Computed values

In₈PAs₃Sb₄ (Pm, No. 6), neutral As antisite on the Sb site (As(Sb)) (site 4 of 4), simulation box of 32 atoms | B3LYP | calculated highest occupied to lowest unoccupied eigenvalue gap: 0.186 eV
Be₂BO₃F (R-3c, No. 167), N substituting for O (N(O)), 1 in every 18 substituted | DSH | calculated highest occupied to lowest unoccupied eigenvalue gap: 7.442 eV | total spin magnetic moment of the cell: 1 Bohr magnetons | max. atomic spin moment ms: 0.507 Bohr magnetons
CdSn₄Se₅ (I4, No. 79), neutral vacancy on the Se sublattice (V(Se)) (next to 1 Cd and 5 Sn), simulation box of 30 atoms | vdW-DF3-opt2 | calculated highest occupied to lowest unoccupied eigenvalue gap: 0.177 eV
In3Ga3P2As4 (P3m1), neutral In vacancy (next to 1 As and 3 P), 48-atom cell | DFT-HSE06 (remark: doubtful: the moment doesn't fit the electron count, so bands are partly filled on this k-mesh) | calculated highest occupied to lowest unoccupied eigenvalue gap: 0.000 eV | total spin magnetic moment of the cell: 2 Bohr magnetons | max. atomic spin moment ms: 0.341 Bohr magnetons
Cs₂H₂SSe (P1, No. 1), neutral vacancy on the H sublattice (V(H)) (next to 1 S), simulation box of 36 atoms | DD-r2SCANH | calculated highest occupied to lowest unoccupied eigenvalue gap: 3.491 eV | total spin magnetic moment of the cell: 1 Bohr magnetons
Cs₅Nb₂S₄Br₉ (Immm, No. 71), neutral Nb antisite on the Br site (Nb(Br)) (site 1 of 3), simulation box of 40 atoms | DFT-PBEsol | calculated highest occupied to lowest unoccupied eigenvalue gap: 0.298 eV
HgGa2Po4 (I-4), Pb substituting for Ga (site 1 of 2), 1 in 10 | DFT-PBEsol | calculated highest occupied to lowest unoccupied eigenvalue gap: 0.000 eV
Ga₄N₂PAs (Amm2, No. 38), Sb substituting for As (Sb(As)), 1 in every 6 substituted | MS0 | calculated highest occupied to lowest unoccupied eigenvalue gap: 0.000 eV